NH/Mo(110); rev-vdW-DF2; d(N_ads–Mo_surf), shortest: 2.08 angstrom; d(N–H) in the adsorbate: 1.03 angstrom